compound; system; theory; remark; bond dissociation energy at 0 K [eV]
splitting of a free WO2Cl molecule into neutral WO2 and Cl fragments; -; r2SCAN-D4//ωB97X-D3(BJ); not checked against measurements; 4.97
gas-phase dissociation AlMeEt → AlEt + CH3; -; ωB97M-V//ωB97X-D3(BJ); not checked against measurements; 1.82
unimolecular gas-phase decomposition of C2F5Cl to CF2Cl + CF3; parent molecule: chloropentafluoroethane; B2GP-PLYP-D3(BJ)//ωB97X-D3(BJ); not checked against measurements; 3.82
the gas-phase dissociation cyclopentanone → C5H7O (SMILES O=C1[CH]CCC1) + H; -; ωB97M-V//ωB97X-D3(BJ); not checked against measurements; 3.86